Calculated properties

compound; system; functional; in-plane ⟨Y2D⟩ [N/m]
InSe; 2D sheet; DFT (LDA); 53.01